Compound & Case & Method & Remark & ⁹¹Zr nuclear quadrupole coupling constant (NQCC) [MHz] \\
\hline
monoclinic zirconium oxide & La-for-Zr substitution neighboring a Cl-for-O substitution, charge -1, spin 1/2, on the O site with 3 Zr at a mean 2.09 Å, about C1 symmetry, nucleus: Zr with 7 O at 2.06 to 2.30 Å, 3.09 Å from the atom with the most spin & PBEsol on HSE06 geometries & not checked against measurements & 12.2 \\